Calculated properties

LiSr2InSb2 (Pmn21)
functional: PET-MAD-S 1.6 (machine-learned potential)
min. optical phonon freq. at Γ (imag. as negative): 32.94 cm-1

NaLiGa2Se4 (C2221)
functional: DFT-PBEsol
min. optical phonon freq. at Γ (imag. as negative): 19.53 cm-1

InSn2NbO6 (P4/mmm)
functional: SevenNet-0 (machine-learned potential)
min. optical phonon freq. at Γ (imag. as negative): -270.1 cm-1

γ-In2S3 (P-3m1), -1% biaxial strain in the (0001) plane
functional: PBE+D3(BJ)
min. optical phonon freq. at Γ (imag. as negative): -83.18 cm-1

W2MoSi6 (C2/m), +1% biaxial strain in the (010) plane
functional: MACE-MPA-0 (machine-learned potential)
min. optical phonon freq. at Γ (imag. as negative): 116.1 cm-1

trigonal WMoO4 (P-3m1)
functional: PBE+D3(BJ)
min. optical phonon freq. at Γ (imag. as negative): 16.08 cm-1

orthorhombic SnSiO3 (Amm2)
functional: DFT (LDA)
min. optical phonon freq. at Γ (imag. as negative): -357.0 cm-1
ε∞ (isotropic average): 5.546
long-wavelength index of refraction (isotropic average): 2.355

B2 RuAl (Pm-3m), under biaxial strain of -3% in the (001) plane
functional: CHGNet 0.3.0 (machine-learned potential)
min. optical phonon freq. at Γ (imag. as negative): 167.9 cm-1

NbSe2, 2D sheet
functional: AM05
min. optical phonon freq. at Γ (imag. as negative): 125.8 cm-1

NbMo3C2N2 (Pm)
functional: DFT (LDA)
min. optical phonon freq. at Γ (imag. as negative): 168.1 cm-1

tetragonal Ba2Ni2OS2F2 (I4/mmm)
functional: PET-OMat-S (machine-learned potential)
min. optical phonon freq. at Γ (imag. as negative): 78.98 cm-1

tetragonal Ta2Mo2TiC5 (I4/mmm)
functional: SevenNet-l3i5 (machine-learned potential)
min. optical phonon freq. at Γ (imag. as negative): 70.49 cm-1

hcp Ni (P63/mmc)
functional: DFT (LDA)
min. optical phonon freq. at Γ (imag. as negative): 148.2 cm-1

InGaO3 (R3c), +0.8% biaxial strain in the (0001) plane
functional: DFT-PBEsol
min. optical phonon freq. at Γ (imag. as negative): 131.6 cm-1

ZrGeO4 (I-4m2)
functional: MACE-MPA-0+D3(BJ) (machine-learned potential)
min. optical phonon freq. at Γ (imag. as negative): 137.0 cm-1

rocksalt CaTe (Fm-3m), uniaxial strain ∥ [001]: +1%
functional: PET-MAD-S 1.6 (machine-learned potential)
min. optical phonon freq. at Γ (imag. as negative): 144.8 cm-1

trigonal GaAlP2 (P3m1), with the lattice vectors of GaAlAs2
functional: DFT-PBE
min. optical phonon freq. at Γ (imag. as negative): 100.5 cm-1

wurtzite ZnSe (P63mc), under biaxial strain of +1% in the (0001) plane
functional: vdW-DF-cx
min. optical phonon freq. at Γ (imag. as negative): 61.01 cm-1

ZnCdC2O6 (R-3)
functional: r2SCAN+D3(BJ)-ATM
min. optical phonon freq. at Γ (imag. as negative): 122.8 cm-1
ε∞ (isotropic average): 3.195
long-wavelength index of refraction (isotropic average): 1.788
extraordinary minus ordinary refractive index: -0.224

cubic Cd2As2O7 (Fd-3m)
functional: MACE-MPA-0 (machine-learned potential)
min. optical phonon freq. at Γ (imag. as negative): 85.95 cm-1

Cd2PI (R3m)
functional: DFT (LDA)
min. optical phonon freq. at Γ (imag. as negative): 30.42 cm-1

orthorhombic ZrMoCSn (Pmm2)
functional: PET-OMAD-S (machine-learned potential)
min. optical phonon freq. at Γ (imag. as negative): 38.60 cm-1

NaCl-type LaP, under biaxial strain of +2.4% in the (001) plane
functional: RPBE
min. optical phonon freq. at Γ (imag. as negative): 115.8 cm-1

orthorhombic Cs2Pb2Cl3Br3 (Pmm2)
functional: PET-MAD-S 1.6+D3(BJ) (machine-learned potential)
min. optical phonon freq. at Γ (imag. as negative): -45.65 cm-1

BN, 2D sheet, +0.8% in-plane biaxial strain
functional: PET-OMat-S+D3(BJ) (machine-learned potential)
min. optical phonon freq. at Γ (imag. as negative): 790.4 cm-1

orthorhombic Ge2BiSb3S8 (C222)
functional: PET-MAD-S 1.6 (machine-learned potential)
min. optical phonon freq. at Γ (imag. as negative): -198.1 cm-1

In2GaAlO6 (Cm)
functional: MACE-MPA-0+D3(BJ) (machine-learned potential)
min. optical phonon freq. at Γ (imag. as negative): 59.58 cm-1

trigonal In2PSb (P3m1), uniaxial strain ∥ [0001]: +0.5%
functional: DFT (LDA)
min. optical phonon freq. at Γ (imag. as negative): 35.53 cm-1

γ-InSe (R3m), at 3 GPa
functional: PET-OMAD-S+D3(BJ) (machine-learned potential)
min. optical phonon freq. at Γ (imag. as negative): 39.36 cm-1

HfSiC2 (R3m)
functional: DFT-PBE
min. optical phonon freq. at Γ (imag. as negative): 131.2 cm-1

monoclinic GeSi3 (P2/m), under biaxial strain of -2.4% in the (100) plane
functional: SevenNet-0 (machine-learned potential)
min. optical phonon freq. at Γ (imag. as negative): 103.4 cm-1

rhombohedral HfTiB2 (R-3m)
functional: PET-OMAD-S (machine-learned potential)
min. optical phonon freq. at Γ (imag. as negative): 219.5 cm-1